Within HSE06 hybrid DFT, H interstitial defect in a-In-Ga-Sn-Zn-O (In:Ga:Sn:Zn = 2:1:1:2 at.) (145-atom sample no. 2) (remark: a learned potential made the glass; the activation energy is too high, to judge by measurements on In-Ga-Zn oxides) is found to have an activation energy for long-range migration out of the deepest trap site, charge +1 of 1.33 eV.